According to DFT-r2SCAN, monoclinic BeGa2O4 (#11) has an E_form of -2.3 eV per atom.
According to r2SCAN+rVV10, orthorhombic CsSmCdSe3 (#63) (remark: 4f moments left out) has a magnetic moment per atom of 0.0 Bohr magnetons per atom.
At the DFT-r2SCAN level, the (210) surface of InNbO3 (Fd-3m) (another cut) shows a specific surface energy of 0.6 J m⁻².
According to r2SCAN+rVV10, monoclinic Ga2Si2O7 (#14) has a density of 4.29 g/cm3, a decomposition energy (negative if stable) of 28 meV per atom and a cohesive energy Ec of 5.85 eV per atom.
According to DFT-r2SCAN, Er2Fe3Ga (R-3m) has a shear modulus μ of 59 GPa and an elastic modulus of 147 GPa.
According to DFT-r2SCAN, ilmenite-type CoMnO3 has a maximum local magnetic moment of 2.47 Bohr magnetons, a μ0M of 0.00 T and an E(lowest non-FM order) − E(FM) of -110 meV per magnetic atom. When it is measured, the saturation magnetisation is 0.161 T (ilmenite, 298 K).
At the Boltzmann equation in r2SCAN+U level, cubic Ba2NiUO6 (#225) shows a κC/(κP + κC) at T = 300 K (r2SCAN+U phonon BTE) of 8.20 % and a mean relative phonon linewidth at 300 K (r2SCAN+U) of 2.5 %.
At the DFT-r2SCAN level, tetragonal LaMg4Ag2 (#136) shows a magnetic moment per atom of 0.0 Bohr magnetons per atom.
According to DFT-r2SCAN, monoclinic Mg2ZnTe3 (#9) has a density of 4.30 g/cm3, a decomposition energy (negative if stable) of 13 meV per atom and a cohesive energy Ec of 2.83 eV per atom.
According to DFT-r2SCAN, a (11-23)-oriented surface of rhombohedral Zn3Al2S6 (#146) has a specific surface energy of 0.6 J m⁻².
At the DFT-HSE06 level, monoclinic Ti2VO5 (#15) shows a calculated VBM–CBM gap of 0.9 eV.
At the DFT-r2SCAN level, a (10-10)-oriented surface of β-germanium nitride (remark: may be polar) shows a specific surface energy of 1.8 J m⁻².